Within ωB97X-D3(BJ), gaseous InBr3(C2H4) (name: tribromo(ethylene)indium) is found to have an indium–bromine distance (centre to ligand) of 2.444 angstrom, an indium–carbon distance (centre to ligand) of 2.743 angstrom, a Br–In–Br angle of 118 °, a smallest Br-In-C2H4 angle of 94 degrees and a largest Br-In-C2H4 angle of 100 degrees.